Computed values

Within r²SCANh, LuCsO₂ [R3m] is found to have a formation enthalpy of -2.8 eV atom⁻¹.